Computed values

Crystal & Symmetry & Case & Theory & Remark & Result \\
\hline
RbKNaSb & F-43m & V$_\text{K}^{0}$ center, supercell of 32 atoms & r²SCAN & - & mean outward shift of the defect site's first shell of neighbours -0.312 Å; largest shift of a host atom 0.739 Å \\
CaV$_2$O$_5$ & P2$_1$/m & Se$_\text{O}$ center (next to 3 V), sublattice concentration 1/20 & PBEsol & doubtful: it relaxed to a cell whose proportions differ from the given one's by over 8% & substitution energy 4.70 eV \\
HfNbAg$_2$Ge$_4$ & Imma & - & PBEsol & - & density of states within about 0.4 eV of the Fermi level 0.255 states/eV per atom; energy of mixing from HfAgGe2 and NbAgGe2 in the P4/nmm structure -5.355 meV/atom \\
Co & - & (0001) film, about 10 Å thick & HISS & - & density of states within about 0.2 eV of the Fermi level 0.189 states/eV per atom; spin polarisation near the Fermi level -6.20 %; largest spin moment on one atom 2.079 μB \\
Ti$_3$B$_3$N & Cmcm & (001) facet, 7.5-Å-thick slab & PBEsol & - & density of states within about 0.2 eV of the Fermi level 0.484 states/eV per atom \\
TaBSe & R-3m & sheet, 1 layer & rVV10 & - & cleavage energy 0.54 J/m2 \\
Ta$_3$ZnC$_2$ & P6$_3$/mmc & B$_\text{C}$ center, sublattice concentration 1/16 & HSE06 & - & substitution energy 0.07 eV \\
Pb7GaSn & P312 & - & r²SCAN & - & volume 29.6 Å³/atom \\